First-principles data

In2BiSb (P-4m2) / revTPSS (remark: doubtful: it includes the strain energy of another functional's geometry) / energy of mixing from InSb and InBi in the F-43m structure: 5.198 meV/atom